Q: What does HSE06 give for AgSc4AlSe8 (P-42m) (-2.4% uniaxial strain along [100])?
A: The theoretical min. direct gap is 2.556 eV, the strain energy Es is 1.054 meV per atom and the uniaxial normal stress (compression negative) is -0.350 GPa.

Task: estimate the HSE06 result for Tl2PdF3Br (Amm2) (+6.75% shear strain between [001] and [100]).
Answer: theoretical min. direct gap 2.937 eV, strain energy Es 1.184 meV per atom and σ_shear 0.239 GPa